Simulation summary

Task: estimate the r2SCAN on HSE06 geometries result for the phosphorus-oxygen pair (P_{Si}–Oᵢ) in 4H-carborundum (4H polytype, charge 0, spin 1/2, on the hexagonal site of Si, about Cs symmetry, nucleus: C with 4 Si at 1.88 to 1.90 Å, 3.52 Å from the atom with the most spin, mean of 2 alike) (remark: this charge is never the stable one; in a test radical the isotropic part was over 25% off the all-electron value).
Answer: ¹³C isotropic hyperfine parameter a_iso 19.7 MHz and dipolar ¹³C hyperfine coupling constant T (A∥ = a_iso + 2T) 0.27 MHz